AlGaN2 in P3m1 / DFT (PBEsol) / computed band gap 2.7 eV
(001)-oriented RbCuTe₃ surface in C2/c, 7.7 Å thick / r2SCAN meta-GGA / computed band gap 0.4 eV
AuCu2In4 in C2/m, (100) surface, 7.1 Å film / HSE06 hybrid DFT / computed band gap 0.0 eV
(001)-oriented Ti₂Ta₂Nb₂C₃ surface in C2/m, 21.7 Å thick / DFT (PBEsol) / computed band gap 0.0 eV
(110)-oriented Sr₂MgAg surface in P4/mmm, 8.3 Å thick / HSE03+SOC / computed band gap 0.0 eV
L12 UIr₃ / HSEsol / computed band gap 0.0 eV [measured: band gap = 0 eV (AuCu3 type, a metal, no gap)]
ScHf2Si2 in P4/mbm, (100) surface, 14.0 Å film / HSE03+SOC / computed band gap 0.0 eV
Cu₂InS₃ in Cm / r2SCAN meta-GGA / computed band gap 0.0 eV
RhAuGa₃ in C2/m / HSE06 hybrid DFT / computed band gap 0.0 eV
SrAg2GaS4 in I-42m / r²SCAN+D3(BJ) / computed band gap 0.0 eV
AlB₇N₄P₄ in Cm, two-dimensional crystal, layer number N = 1 / HSE06+D3(BJ) / computed band gap 0.0 eV
(110)-oriented Pd₄Ni₅ surface in I4/mmm, 11.0 Å thick / DFT (PBEsol) / computed band gap 0.0 eV